Compound; Symmetry; Case; Method; Remark; n(589 nm) with excitonic effects; lab value
MgZnO2; P-3m1, trigonal; -0.5% strain applied along the [0001] axis; HSE06+BSE; -; 1.955; -
barium aluminate; P6_322, hexagonal; -1.5% strain applied along the [0001] axis; HSE06+BSE; -; 1.793; unstrained BaAl2O4 (P63): refractive index 1.683 (at 589 nm)
rock-salt silver chloride; -; +1.6% strain applied along the [111] axis; HSE06+BSE; doubtful: the pseudopotential, basis or grid may have caused an error; 2.418; unstrained AgCl (chlorargyrite, Fm-3m): refractive index 2.071 (at 589 nm)
GaSiO3; P-31m, trigonal; +0.75% shear, axes [0001] and [11-20]; HSE06+BSE; -; 1.938; -